First-principles data

crystal & space group & method & remark & energy of mixing from InGa2Sc3N6 and InGa2Y3N6 in the Amm2 structure [meV/atom] \\
\hline
ScY2Ga2InN6 & No. 38 & HSE06 hybrid DFT & doubtful: it includes the strain energy of another functional's geometry & -5.563 \\